When Ti4CuS8 (space group F-43m) is calculated with r²SCAN, the energy of formation is -1.43 eV/atom.